Simulation summary

When MgAl2O4 spinel is calculated with HSE, the calculated direct band gap is 7.24 eV.
When Sr16Y8Ta7NbO48 (space group I4/m, tetragonal) is calculated with r²SCAN, the E_f is -3.45 eV/atom.